Formula	Space group	Theory	Result
V3FeRh4	Pmc2_1	DFT (r2SCAN)	magnetic moment at the Fe site 3.11 Bohr magnetons
Y2NiIr3Ge4	P-4m2	DFT (r2SCAN)	magnetic moment at the Ni site 0.40 Bohr magnetons